DFT results

Calculations on a surface Co atom (bonded to H and 9 Co; level with the adsorbate-free surface's top heavy atom; one of 2 alike) beside the adsorbed product of the step NH3 → NH2* + H* (NH3 dissociates at a bond to H) on pristine Co(0001) (coverage 1.19 per nm²) with PBEsol ΔSCF on r²SCAN+rVV10 geometries (remark: the product may have lower forms; about the mean of a spin-split line) yield a XPS chemical shift of Co 2p3/2 from the substrate component of -0.17 eV.